First-principles data

intermetallic ScPtGa in P-6m2, Nb atom occupying a Sc lattice site, sublattice concentration 1/12 / DFT-PBEsol / mean density of states in a window of roughly ±0.4 eV centred on EF 0.580 states/eV per atom
Mg6Sb2N in Fm-3m / r2SCAN-L / mean density of states in a window of roughly ±0.4 eV centred on EF 0.436 states/eV per atom
ytterbium copper lead selenide YbCuPbSe3 in Cmcm, Ag atom occupying a Cu lattice site, sublattice concentration 1/6 / DFT-r2SCAN (remark: doubtful) / mean density of states in a window of roughly ±0.4 eV centred on EF 2.136 states/eV per atom
Sc4BBrCl4 in C2/m, neutral antisite B on the Cl sublattice (4-fold site), 30-atom host supercell / HISS / mean density of states in a window of roughly ±0.4 eV centred on EF 0.240 states/eV per atom